gas-phase reaction Al(acac)I2 → Al(CH3)I2 + CH3C(O)CHCO, acac: acetylacetonate
functional: optB88-vdW//PBE0-D3(BJ)
remark: not checked against measurements
enthalpy of reaction at 298 K: 335.0 kJ/mol

bimolecular gas-phase exchange InF3 + SiH2Cl2 → InClF2 + SiH2ClF
functional: r2SCAN-D4//ωB97X-D3(BJ)
remark: not checked against measurements
ΔH$_{rxn}$ at 298 K: -103.9 kJ/mol

gas-phase reaction InH2Et → InH + C2H6
functional: PBE0-D3(BJ)
remark: not checked against measurements
enthalpy of reaction at 298 K: -27.5 kJ/mol
reaction entropy at 298 K and 1 bar: 110 J/(mol K)

the gas-phase reaction NCCHO → HCO + CN
functional: r2SCAN+rVV10//PBE0-D3(BJ)
remark: not checked against measurements
enthalpy of reaction at 298 K: 426.0 kJ/mol

gas-phase reaction SiCl3(NEt2) → SiCl3(NHEt) + C2H4
functional: PBE0-D3(BJ)
remark: not checked against measurements
enthalpy of reaction at 298 K: 87.8 kJ/mol
reaction entropy at 298 K and 1 bar: 172 J/(mol K)

the gas-phase reaction HfCl4 + Si(OH)(NH2)3 → Hf(OSi(NH2)3)Cl3 + HCl, second reactant: a molecular model of a silanol on nitride; surface modeled: silicon nitride
functional: ωB97M-V//ωB97X-D3(BJ)
remark: not checked against measurements; the new group bends back onto the metal, which a surface may not allow
ΔH$_{rxn}$ at 298 K: -49.3 kJ/mol
ΔG of reaction at 100 °C and 1 bar: -36.3 kJ/mol
ΔG of reaction at 200 °C and 1 bar: -32.2 kJ/mol
ΔG of reaction at 300 °C and 1 bar: -28.0 kJ/mol
ΔG of reaction at 400 °C and 1 bar: -23.8 kJ/mol

the gas-phase reaction Al(EtCp)(CH3)2 → AlH(CH3)2 + cyclo[C(CHCH3)CHCHCHCH]
functional: rev-vdW-DF2//PBE0-D3(BJ)
remark: the same calculation in ωB97M-V missed its lab check
enthalpy of reaction at 298 K: 156.5 kJ/mol

gas-phase reaction TaCl4(NEt2) → TaCl4(NHEt) + C2H4
functional: ωB97M-V//PBE0-D3(BJ)
remark: not checked against measurements
enthalpy of reaction at 298 K: 81.3 kJ/mol
Gibbs free energy change of the reaction at 298 K and 1 bar: 30 kJ/mol
Gibbs free energy change of the reaction at 500 K and 1 bar: -6 kJ/mol
Gibbs free energy change of the reaction at 700 K and 1 bar: -42 kJ/mol

gas-phase reaction HfI4 + HOSiH2OSiH2OH → Hf(OSiH2OSiH2OH)I3 + HI, second reactant: a molecular model of a pair of neighbouring silanols; surface modeled: silica
functional: r2SCAN-D4//ωB97X-D3(BJ)
remark: not checked against measurements; the new group bends back onto the metal, which a surface may not allow
ΔH$_{rxn}$ at 298 K: -62.2 kJ/mol

the gas-phase reaction Al(C2H5)2I → Al(C2H5)2 + I
functional: CCSD(T)//PBE0-D3(BJ)
remark: not checked against measurements
enthalpy of reaction at 298 K: 366.5 kJ/mol

gas-phase reaction TiH4 + H2S → TiH3(SH) + H2
functional: r2SCAN-D4//PBE0-D3(BJ)
remark: not checked against measurements
enthalpy of reaction at 298 K: -153.7 kJ/mol

gas-phase reaction Si(nPr)(OMe)3 + NH3 → Si(NH2)(OMe)3 + C3H8
functional: CCSD(T)//PBE0-D3(BJ)
enthalpy of reaction at 298 K: -66.9 kJ/mol

gas-phase reaction Hf(CH3O)3Cp + cyclo[OSiH2OSiH2OSiH2] → Hf(OSiH2OSiH2OSiH2(cyclo[CHCHCHCHCH]))(CH3O)3, second reactant: a molecular model of a siloxane ring of three Si; surface modeled: silica
functional: r2SCAN-D4//ωB97X-D3(BJ)
remark: not checked against measurements; the new group bends back onto the metal, which a surface may not allow
ΔH$_{rxn}$ at 298 K: 25.8 kJ/mol

gas-phase reaction Al(CH3)BrCl → AlBrCl + CH3
functional: RPBE//PBE0-D3(BJ)
remark: not checked against measurements
enthalpy of reaction at 298 K: 304.3 kJ/mol

gas-phase reaction Sn(iBu)4 → SnH(iBu)3 + Me2C=CH2
functional: ωB97M-V//PBE0-D3(BJ)
remark: not checked against measurements
enthalpy of reaction at 298 K: 94.2 kJ/mol
Gibbs free energy change of the reaction at 298 K and 1 bar: 39 kJ/mol
Gibbs free energy change of the reaction at 500 K and 1 bar: -1 kJ/mol
Gibbs free energy change of the reaction at 700 K and 1 bar: -41 kJ/mol

gas-phase protolysis Cu(iPr-amd) + CH3OH → Cu(CH3O) + HiPr-amd, HiPr-amd: N,N'-diisopropylacetamidine, iPr-amd: N,N'-diisopropylacetamidinate
functional: r2SCAN-D4//ωB97X-D3(BJ)
remark: the same calculation in ωB97M-V missed its lab check on transition metals' reaction enthalpies
ΔH$_{rxn}$ at 298 K: 55.1 kJ/mol

gas-phase reaction Pt(CH3)2(cod) → Pt(CH3)2 + cod, cod: 1,5-cyclooctadiene
functional: PBE0-D3(BJ)
remark: not checked against measurements
enthalpy of reaction at 298 K: 236.7 kJ/mol
reaction entropy at 298 K and 1 bar: 209 J/(mol K)

gas-phase reaction W(CH3)6 → W(CH2)(CH3)4 + CH4
functional: r2SCAN+rVV10//PBE0-D3(BJ)
remark: not checked against measurements; a species has a lower, rearranged form
enthalpy of reaction at 298 K: -1.5 kJ/mol

gas-phase reaction B(NEtMe)3 + H2O → B(NEtMe)2(OH) + HNEtMe
functional: CCSD(T)//PBE0-D3(BJ)
remark: not checked against measurements
enthalpy of reaction at 298 K: -27.4 kJ/mol

gas-phase silylation MoCp(CO)2(NO) + SiH4 → Mo(SiH3)(CO)2(NO) + CpH
functional: ωB97M-V//ωB97X-D3(BJ)
remark: not checked against measurements
ΔH$_{rxn}$ at 298 K: 270.2 kJ/mol
ΔG of reaction at 100 °C and 1 bar: 254.7 kJ/mol
ΔG of reaction at 200 °C and 1 bar: 250.2 kJ/mol
ΔG of reaction at 300 °C and 1 bar: 245.6 kJ/mol
ΔG of reaction at 400 °C and 1 bar: 240.9 kJ/mol

the gas-phase reaction Pb(NEt2)2 → Pb(NHEt)(NEt2) + C2H4
functional: r2SCAN-D4//PBE0-D3(BJ)
remark: not checked against measurements
enthalpy of reaction at 298 K: 68.2 kJ/mol

gas-phase reaction Si(OiPr)4 + HF → SiF(OiPr)3 + iPrOH
functional: CCSD(T)//PBE0-D3(BJ)
remark: not checked against measurements
enthalpy of reaction at 298 K: -28.7 kJ/mol

gas-phase reaction Al(CH3CH(CH2)CH3)F2 → AlHF2 + CH3C(CH2)CH3
functional: PBE0-D3(BJ)
remark: not checked against measurements
enthalpy of reaction at 298 K: 121.8 kJ/mol
reaction entropy at 298 K and 1 bar: 160 J/(mol K)

gas-phase reaction NbHF4 → NbF3 + HF
functional: PBE0-D3(BJ)
remark: not checked against measurements; a ground state's spin is unsure
enthalpy of reaction at 298 K: 216.1 kJ/mol
reaction entropy at 298 K and 1 bar: 165 J/(mol K)